Calculated properties

Within B3LYP-D4/C-PCM with 12 explicit outer waters, the aqueous species Sc(C₆H₄O₂)₂(H₂O)₂⁻ (octahedral, singlet, ligand bound by 4 phenolic O; ligand, in any protonation state: catecholate) is found to have a mean bond length from Sc to the ligand's phenolic O of 2.099 Å, a mean Sc–O(H2O) bond length of 2.192 Å, a count of donated hydrogen bonds to outer-sphere water of 4 and a number of hydrogen bonds accepted from outer-sphere water molecules of 7.